Task: estimate the r2SCAN+D3(BJ) result for Hg substituting for In in wolframite InTaO4 [P2/c] (1 in 8).
Answer: net magnetic moment of the simulation cell (spin only) 1 μB and largest single-site spin moment (m_max) 0.236 μB